DFT results

Formula; Symmetry; Case; Method; Remark; Result
ZnIn2SiN4; I-42m; -; r²SCAN; -; net magnetic moment 0.00 μB per atom
Hf₃LaN₄; #166; -; r²SCAN; -; bulk modulus 222 GPa
Gd₂NiO₄(103) surface; #139; -; r2SCAN+U; perhaps lowered by a distortion; surface energy 0.99 J/m²
I₆Rb₂Si; #225; -; AFQMC on cohesion (against r2SCAN+rVV10); -; correction by AFQMC to the cohesive energy 0.01 eV per atom
RbBiSe2; R-3m; -; r2SCAN+rVV10; -; formation energy -0.92 eV per atom
H₆K₂LiRu; #164; -; HSE06; -; calculated band gap 2.38 eV
GaNiTa₄(210) surface; #125; nonmagnetic calculation; r²SCAN; -; work function 4.00 eV
Pt₃Ru₄; #166; -; r²SCAN; -; "density 16.40 g/cm³; energy above competing phases 77 meV/atom; cohesive energy 5.97 eV/atom; states at Fermi level 1.28 per eV per atom"